CaMg<sub>2</sub>Sb<sub>2</sub> in P-3m1 / LDA / calculated E<sub>g</sub> (direct): 1.402 eV